{"formula": "Ru₃CoY₂", "sg": "R3̄m, no. 166", "xc": "r2SCAN", "mass density [g cm⁻³]": 8.72, "energy relative to competing phases [meV per atom]": 12, "energy of cohesion [eV/atom]": 5.57, "Fermi-level density of states [per eV per atom]": 0.66}
{"formula": "Mn₃Se₄O₁₂", "sg": "P2₁/c, no. 14", "xc": "r2SCAN+U", "mass density [g cm⁻³]": 4.63, "energy relative to competing phases [meV per atom]": 58}
{"formula": "SnBi₆O₁₂", "sg": "R3̄, no. 148", "xc": "r2SCAN", "mass density [g cm⁻³]": 9.06, "energy relative to competing phases [meV per atom]": 96, "energy of cohesion [eV/atom]": 3.93, "Fermi-level density of states [per eV per atom]": 0.44}
{"formula": "calcium ferrite (CaFe₂O₄)", "experiment": "density = 4.68 g/cm³", "xc": "r2SCAN", "mass density [g cm⁻³]": 4.84, "energy relative to competing phases [meV per atom]": 19, "energy of cohesion [eV/atom]": 5.39}
{"formula": "tavorite-type LiCrPO₄F", "xc": "r2SCAN+rVV10", "mass density [g cm⁻³]": 3.45, "energy relative to competing phases [meV per atom]": -16, "energy of cohesion [eV/atom]": 5.32}
{"formula": "Mg₂Cu₃BiO₆", "sg": "R3̄c, no. 167", "xc": "r2SCAN", "mass density [g cm⁻³]": 6.00, "energy relative to competing phases [meV per atom]": 92, "energy of cohesion [eV/atom]": 4.36}
{"formula": "AlInCu₂S₄", "sg": "I4̄, no. 82", "xc": "r2SCAN", "mass density [g cm⁻³]": 4.18, "energy relative to competing phases [meV per atom]": 5, "energy of cohesion [eV/atom]": 3.99}
{"formula": "Al₆Ba₅O₁₄", "sg": "Cmc2₁, no. 36", "xc": "r2SCAN", "mass density [g cm⁻³]": 4.65, "energy relative to competing phases [meV per atom]": 66, "energy of cohesion [eV/atom]": 6.05}
{"formula": "NbLi₅O₅", "sg": "C2/m, no. 12", "xc": "r2SCAN", "mass density [g cm⁻³]": 3.24, "energy relative to competing phases [meV per atom]": 10, "energy of cohesion [eV/atom]": 5.03}
{"formula": "Zn₃Ni₂Zr", "sg": "Imm2, no. 44", "xc": "r2SCAN", "mass density [g cm⁻³]": 8.15, "energy relative to competing phases [meV per atom]": 21, "energy of cohesion [eV/atom]": 3.57, "Fermi-level density of states [per eV per atom]": 0.24}
{"formula": "ZrLa₃O", "sg": "Pm3̄m, no. 221", "xc": "PBEsol", "mass density [g cm⁻³]": 6.95, "energy relative to competing phases [meV per atom]": 91, "Fermi-level density of states [per eV per atom]": 1.02}
{"formula": "NaBa3Ti5Ta3O21", "sg": "Cmc21", "xc": "r2SCAN", "mass density [g cm⁻³]": 6.08, "energy relative to competing phases [meV per atom]": 26, "energy of cohesion [eV/atom]": 6.72}